Simulation summary

freestanding anatase-phase (I41/amd) TiO2 nanosheet with (101) faces and 4 cation layers, 2×1 cell, with 2 × (O replaced by NH) on each face per 39 Å² cell by HSE06 on r2SCAN+rVV10 geometries (remark: not checked against measurements; these methods wrongly put other TiO2 phases below rutile) => energy relative to the bulk rutile (P42/mnm) phase and free NH3 and H2O at 0 K 303.9 meV per cation, ΔE_bulk of the parent crystal vs. rutile (P42/mnm) -91.7 meV per cation